Computed values

Within MGGAC, a neutral vacancy on the Al sublattice (V(Al)) in Y₃CoAl₃Sn₂ [#157] (supercell size: 27 atoms) is found to have a density of states within about 0.4 eV of the Fermi level of 0.339 states/eV per atom.
Within DFT-HSE06, HgZnC4N4S4 [P1] is found to have a calculated widest gap near the Fermi level of 3.642 eV and a calculated gap between filled and empty levels of 3.642 eV.